Computed values

CGe2Si7 [R3m] was studied in GGA-PBEsol, where its formation energy equals 0.21 eV/atom. CuGa3Ge [P3121] was studied in r2SCAN meta-GGA, where its formation energy equals 0.05 eV/atom. C2TaZr [C2/m] was studied in BLYP (remark: doubtful: it includes the strain energy of another functional's geometry), where its formation energy equals -0.88 eV/atom. Within MACE-MPA-0 (machine-learned potential), Hg4SSe3 [Cm] is found to have a formation energy of -0.19 eV/atom. CaCoTeO5 [C2/c] was studied in r2SCAN meta-GGA, where its formation energy equals -1.76 eV/atom. O8SiSn3 [C222] was studied in r2SCAN meta-GGA, where its formation energy equals -1.95 eV/atom. MnMoNbTa [P4mm] was studied in WC (remark: doubtful: it includes the strain energy of another functional's geometry), where its formation energy equals -0.14 eV/atom. C5Mo2Ta4 [C2] was studied in r2SCAN meta-GGA, where its formation energy equals -0.53 eV/atom. Within GGA-PBEsol, BaCa2Sn2Sr [Pmn21] is found to have a formation energy of -0.72 eV/atom. MgSc3SnZr3 [Pm] was studied in HSE06 hybrid DFT, where its formation energy equals -0.18 eV/atom. Within r²SCAN+D3(BJ), Ga3In3Se4Te2 [Cm] is found to have a formation energy of -0.56 eV/atom. AsBa2H2Mg2P [P31m] was studied in mBEEF, where its formation energy equals -0.94 eV/atom. A 2D sheet of Hf2Se10Sn3 [C2/m] (1 layer) was studied in SG4 (remark: doubtful: it includes the strain energy of another functional's geometry), where its formation energy equals -0.68 eV/atom. Within GGA-PBEsol, Ge6S5SnTe2 [Imm2] is found to have a formation energy of -0.19 eV/atom. Within GAM, Ge3Te4 [C2/m] (remark: doubtful: it includes the strain energy of another functional's geometry) is found to have a formation energy of 0.14 eV/atom. Within DFT-LDA, Bi3La [I4/mmm] (remark: doubtful: it includes the strain energy of another functional's geometry) is found to have a formation energy of -0.55 eV/atom.